Calculated properties

BaCaScTaO6 in F-43m / r²SCAN (remark: doubtful: the cell and its end members may not have kept one structure) / ΔH_mix relative to Ba₂ScTaO₆ (Fm-3m) and Ca₂ScTaO₆ (Fm-3m): 11.25 meV per atom